Task: estimate the DFT-r2SCAN result for CuAl2AsSe2 [I-4m2] (remark: signs depend on the cell's orientation).
Answer: piezoelectric strain coefficient (d15) 0.2 pC/N and piezoelectric strain coefficient (d31) 0.2 pC/N